formula  symmetry  case  functional  remark  result
dissociation of adsorbed SiCl3CH2CHCH2 into SiCl2CH2CHCH2* and Cl* on Si-terminated CoSi2(111)  -  -  RPBE//rev-vdW-DF2  -  apparent activation energy relative to the gas-phase reactant 1.85 eV
polar orthorhombic (Pca21) Hf0.5Zr0.5O2 with Ce on 12.5% of the cation sites  -  (001) film at -2% biaxial strain, one quasi-random Hf14Zr14Ce4O64 cell, single domain, axis 1 the long one and 3 along the polarization as counted from fluorite  DFT (LDA)  not checked against measurements  stiffness matrix element C44 86 GPa; stiffness matrix element C55 92 GPa; stiffness matrix element C66 134 GPa
(0001) surface of β-Si3N4 bearing 6.0 NH2 and 6.0 NH per square nanometer  -  band of the scissor of NH2 bonded to Hf and Si (one mode per cell) at the reacting site after the step N-H* + Hf(NMe2)4 → N-Hf(NMe2)3* + HNMe2, 1.5 nm² cell  rev-vdW-DF2  such values missed their lab check in r2SCAN+rVV10; the product may have lower forms  ω_harm 1533 cm⁻¹
TiBr3* → TiBr2* + Br* on C49 TiSi2(021) (Si-terminated, a < c < b setting)  -  -  harmonic transition-state theory on RPBE//rev-vdW-DF2  -  300 °C reverse rate constant per site at unit coverages, log10(k/s⁻¹) 7.4
monoclinic gallium sesquioxide  -  complex of carbon on the oxygen site and the hydrogen interstitial, charge 0, spin 1/2, on the O site with 3 Ga at a mean 1.91 Å, about Cs symmetry, nucleus: Ga with 4 O at 1.83 to 1.87 Å, 3.51 Å from the atom with the most spin, mean of 2 alike  PBEsol on HSE06 geometries  this charge is never the stable one; the isotropic part lacks core polarization  Fermi contact term for ⁶⁹Ga -7.77 MHz; anisotropic part (A∥ − a_iso)/2 of the ⁶⁹Ga hyperfine interaction 0.32 MHz
bixbyite In2O3  Ia-3  As on O's site, charge +1, As relaxed off the site, no free-carrier scattering, 1e20 defects/cm³  PBEsol (partly with r²SCAN force constants) + T-matrix and Boltzmann transport  the same calculation in r2SCAN missed its lab check on dopants that give free carriers; the defect's scattering is probably a little low  suppression of the phonon thermal conductivity at 300 K 29 %; increase in thermal resistivity at 300 K 32 m K/kW
transition state for N penetration into the Ir(111) surface  -  the most weakly bound atom of an adsorbed layer of 5.2 N atoms/nm² (3 per cell), with the others left on the surface, between its most stable site up to 2.15 Å deep and that 2.15 to 4.3 Å deep  rev-vdW-DF2  -  Δz of N from the topmost clean-surface atoms (positive outward) -1.90 Å; distance from the nitrogen atom to its nearest iridium neighbor 1.83 Å; shortest distance from this nitrogen atom to another nitrogen atom of the layer 3.53 Å; q_Bader(N) -0.77 e
zirconium boride  P6/mmm  AlB2-type structure, in shear on (11-22) along [-1-123], other stresses relaxed  DFT (r2SCAN)  -  elastic strain energy per atom at a shear strain of 42% 794.8 meV/atom
gas-phase formation of W(NH2NH)Cl4 and HCl from WCl5 and N2H4 by protonolysis  -  -  transition-state theory with Eckart tunneling on ωB97M-V//ωB97X-D3(BJ)  this method missed its lab check on rates; a lower saddle may exist; a far lower saddle may exist; overstated, as the saddle lies below the reactants; strong spin-orbit coupling is left out  log₁₀ of the rate coefficient in cm³ molecule⁻¹ s⁻¹ at 100 °C in the high-pressure limit -11.1; log₁₀ of the rate coefficient in cm³ molecule⁻¹ s⁻¹ at 200 °C in the high-pressure limit -12.0; log₁₀ of the rate coefficient in cm³ molecule⁻¹ s⁻¹ at 300 °C in the high-pressure limit -12.6; log₁₀ of the rate coefficient in cm³ molecule⁻¹ s⁻¹ at 400 °C in the high-pressure limit -13.0
amorphous Ta2O5 with 4.7 OH per nm²  -  reaction O-H* + Hf(NMe2)4 → O-Hf(NMe2)3* + HNMe2 (Hf(NMe2)4 = tetrakis(dimethylamido)hafnium) at a full inhibitor layer of butanethiol (bound by BuSH + OH* → C4H9S* + H2O; 3.1 per nm²), less one molecule per cell,, 1.27 nm² cell, gas at 10 Pa  transition-state theory on optB88-vdW//r²SCAN+rVV10  not checked against measurements; an upper limit; one patch of a glass that a learned potential made; the slab has a lower form; with estimated vibrations  log10 of the fraction of impinging molecules that react at 250 °C 0.0
platinum  Fm-3m  atomic hydrogen adsorbed on the (111) surface, unreconstructed, with the A step (close-packed, with a square microfacet), on the vicinal (557) surface with terraces 13.6 Å wide, one H per 8.3 Å of step, with H at the step, bonded to 2 Pt of the step's edge  RPBE on rescaled PBEsol geometries  not checked against measurements; a single point with large forces left, so relaxing it would change the energy  E − E(most stable terrace site) -0.16 eV
a-In-Ga-O (cation ratio In:Ga = 1:1)  -  In atom (neighbours O at 2.09, 2.15, 2.17 and 2.24 Å; H at 1.90 Å; nearest metal In at 3.21 Å; 1.9 Å from the defect) at an O vacancy holding one H (charge -1; as H on metal; the missing O was bonded to 4 In; nearest metals In at 2.1 Å, In at 2.3 Å, In at 2.3 Å, In at 2.6 Å and Ga at 3.1 Å)  LAK on r²SCAN geometries  such values missed their lab check, which had only other elements; a learned potential made the glass; it may ionize in a larger cell; metals trap two of the electrons, and in HSE06 such forms are almost never as stable as charge +1  indium-115 quadrupolar coupling C_Q 335 MHz; electric-field-gradient (EFG) asymmetry η 0.26